| crystal | symmetry | method | result |
|---|---|---|---|
| CrInZnSe4 | Imma, #74 | r2SCAN | magnitude of the In quadrupole coupling constant 52.1 MHz; frequency of the uppermost In NQR line 8.69 MHz; V_zz at the Cr nucleus -1.00 ×10²¹ V/m²; asymmetry parameter of the electric field gradient at Cr 0.51; magnitude of the Cr quadrupole coupling constant 3.61 MHz; frequency of the uppermost Cr NQR line 1.88 MHz |
| Ba3Ru(CN)3 | P63/m | r2SCAN | magnitude of the Ru quadrupole coupling constant 302 MHz; frequency of the uppermost Ru NQR line 90.6 MHz; V_zz at the C nucleus -5.23 ×10²¹ V/m²; asymmetry parameter of the electric field gradient at C 0.03; V_zz at the N nucleus -4.05 ×10²¹ V/m²; asymmetry parameter of the electric field gradient at N 0.18 |
| Pt3NiV2 | Cmmm, #65 | r2SCAN | magnitude of the Ni quadrupole coupling constant 7.40 MHz; frequency of the uppermost Ni NQR line 3.90 MHz |
| CuGaBrCl3 | P1 | r2SCAN+rVV10 | magnitude of the Ga quadrupole coupling constant 0.870 MHz; frequency of the uppermost Ga NQR line 0.487 MHz; V_zz at the Br nucleus 36.1 ×10²¹ V/m²; asymmetry parameter of the electric field gradient at Br 0.64; magnitude of the Br quadrupole coupling constant 269 MHz; frequency of the uppermost Br NQR line 144 MHz |
| KPuBr6 | R-3 | r2SCAN+U | magnitude of the Br quadrupole coupling constant 153 MHz; frequency of the uppermost Br NQR line 76.7 MHz |
| C6H6BBrO2 | P-1, #2 | r2SCAN+rVV10 | magnitude of the Br quadrupole coupling constant 536 MHz; frequency of the uppermost Br NQR line 268 MHz |
| AlTi6Sb2 | P-62m, #189 | r2SCAN | magnitude of the Sb quadrupole coupling constant 65.8 MHz; frequency of the uppermost Sb NQR line 19.8 MHz |
| Hf4Ni2SbAs | Pm | r2SCAN | magnitude of the As quadrupole coupling constant 17.0 MHz; frequency of the uppermost As NQR line 9.45 MHz |